{"compound": "LaO₂H₂I", "space_group": "P2₁/m", "method": "r²SCAN shifted to the HSE06 gap + spin-orbit coupling", "RI at 589 nm (almost normal to the bc plane)": 2.03, "real part of the refractive index for E ∥ b at 589 nm": 2.06, "refractive index (589 nm, 5° from c)": 2.10}
{"compound": "Fe2(O2)F5", "space_group": "Imma", "method": "r²SCAN+U shifted to the HSE06 gap", "refractive index along the a axis at 589 nm": 1.62, "real part of the refractive index for E ∥ b at 589 nm": 1.71, "refractive index for 589 nm light polarised parallel to the c-axis": 0.17}
{"compound": "C₉H₂₁AuBr₅P", "space_group": "Cc", "method": "r²SCAN+rVV10 shifted to the HSE06 gap", "refractive index (589 nm, 33° from c)": 1.96, "real part of the refractive index for E ∥ b at 589 nm": 1.97, "n(589 nm) at 38° from the a axis": 2.28}
{"compound": "CoAcNaO₄", "space_group": "P2₁/m", "method": "r²SCAN+U shifted to the HSE06 gap", "refractive index at 589 nm approximately along c*": 1.90, "589 nm refractive index along an indicatrix axis inclined at 9° to b": 1.90, "refractive index along the a axis at 589 nm": 2.02}
{"compound": "parakeldyshite (ZrNa₂Si₂O₇)", "space_group": "P-1", "method": "r²SCAN shifted to the HSE06 gap", "589 nm refractive index along an indicatrix axis inclined at 23° to b": 1.67, "refractive index (589 nm, 21° from c)": 1.69, "n(589 nm) at 32° from the a axis": 1.72}
{"compound": "ferroelastic lead phosphate", "method": "r²SCAN+rVV10 shifted to the HSE06 gap", "n(589 nm) at 31° from the a axis": 2.05, "real part of the refractive index for E ∥ b at 589 nm": 2.07, "refractive index (589 nm, 19° from c)": 2.08, "expt.": "refractive index = 1.9549 (single crystal, at 687 nm, in the basal plane)"}
{"compound": "calcium pyroarsenate (Ca₂As₂O₇)", "space_group": "P-1", "method": "r²SCAN shifted to the HSE06 gap", "n(589 nm) at 44° from the a axis": 1.75, "refractive index (589 nm, 37° from c)": 1.77, "n(589 nm) at 46° from the a axis": 1.79}
{"compound": "Pb₅AgBr₁₂", "space_group": "C2/m", "method": "r²SCAN+rVV10 shifted to the HSE06 gap", "refractive index (589 nm, 32° from c)": 2.24, "real part of the refractive index for E ∥ b at 589 nm": 2.35, "n(589 nm) at 46° from the a axis": 2.51}
{"compound": "zirconium(IV) nitride (Zr₃N₄)", "space_group": "R-3m", "method": "r²SCAN shifted to the HSE06 gap", "refractive index at 589 nm (E ⊥ c)": 3.35, "refractive index for 589 nm light polarised parallel to the c-axis": 3.02, "expt.": "Zr3N4 (phase not stated): refractive index = 3.2"}
{"compound": "AgRb₄Br₅", "space_group": "I4", "method": "r²SCAN+rVV10 shifted to the HSE06 gap", "refractive index at 589 nm (E ⊥ c)": 1.71, "refractive index for 589 nm light polarised parallel to the c-axis": 1.70}
{"compound": "C12H9Ag3As2N2O12", "space_group": "P-1", "method": "r²SCAN+rVV10 shifted to the HSE06 gap", "RI at 589 nm (almost normal to the bc plane)": 1.71, "refractive index (589 nm, 34° from c)": 2.07, "589 nm refractive index along an indicatrix axis inclined at 23° to b": 2.15}
{"compound": "ZnY₆Si₂S₁₄", "space_group": "P3", "method": "r²SCAN shifted to the HSE06 gap", "refractive index at 589 nm (E ⊥ c)": 2.67, "refractive index for 589 nm light polarised parallel to the c-axis": 2.66}